DFT results

| Formula | Space group | System | Method | Remark | Result |
|---|---|---|---|---|---|
| GaAlNBi | Pmn21 | (010) plane strained biaxially by +2.4% | LDA | - | N(E) within ~0.2 eV of EF 0.307 states/eV per atom |
| TiCoIrAl | P4222 | using the TiCoNiAl cell parameters | MACE-MPA-0 (machine-learned potential) | - | compression modulus 291 GPa |
| K3NiO2 | P42/mnm | - | PBEsol | doubtful: the average over energy may be far from the value at the Fermi level itself, and can even change the other way | N(E) within ~0.4 eV of EF 0.471 states/eV per atom |
| Cs2Li2ZrSe4 | C222 | - | optB88-vdW | - | formation enthalpy -1.54 eV/atom |
| HfFeAuSi2 | I-4m2 | - | PET-OMat-S (machine-learned potential) | - | formation enthalpy -0.34 eV/atom |
| Ti3Ag | Pm-3m | - | BLYP | without LO-TO splitting | maximum zone-center phonon frequency (no LO-TO splitting) 209 cm-1 |
| YLuAl2O6 | P-3m1 | - | HSE06 | - | mass per unit volume 5.953 g/cm³; ⟨dNN⟩ 1.926 Å; a-axis length 3.419 Å; cell length c 11.40 Å; average nearest-neighbor distance at the 5-coordinate Al site 1.908 Å |
| FeGaIn | Pmmm | ↑↓↑↓ spin stacking of (010) planes | OFR2 | - | N(E) within ~0.4 eV of EF 0.613 states/eV per atom; largest local magnetic moment (spin contribution) 1.655 μ_B |